{"formula": "SH/H-terminated Ge(100)-(2×1), one of each per dimer, with all SH groups on the same side of the dimer row", "case": "reaction S-H* + WF6 → S-WF5* + HF (first ligand exchange), 1.28 nm² cell", "xc": "transition-state theory on rev-vdW-DF2//r2SCAN+rVV10", "remark": "r2SCAN+rVV10 missed its lab check on barriers", "log10 of the rate of crossing the barrier in s⁻¹ (from the gas at 1 Torr, per free site, 100 °C)": -10.2, "log10 of the rate of crossing the barrier in s⁻¹ (from the gas at 1 Torr, per free site, 200 °C)": -8.0, "log10 of the rate of crossing the barrier in s⁻¹ (from the gas at 1 Torr, per free site, 300 °C)": -6.6, "log10 of the rate of crossing the barrier in s⁻¹ (from the gas at 1 Torr, per free site, 400 °C)": -5.6, "log10 of the rate constant of crossing the barrier in s⁻¹ (from the adsorbed state, 100 °C)": -1.9, "log10 of the rate constant of crossing the barrier in s⁻¹ (from the adsorbed state, 200 °C)": 0.7}